Formula, System, Theory, Remark, Nuclear quadrupole coupling constant C_Q of ⁶⁷Zn [MHz]
a-InGaZnO₄ obtained at a quenching rate of 270 K ps⁻¹, "Zn atom (bonded to 4 O; 3.74 Å from the defect) at an O vacancy (charge 0; the missing O was bonded to 1 In and 2 Ga; nearest metals Ga at 1.4 Å, Ga at 1.5 Å, In at 2.3 Å, In at 3.3 Å and In at 3.7 Å)", LAK on r²SCAN geometries, such values missed their lab check; a learned potential made the glass; includes a lasting rearrangement of the glass, 33.3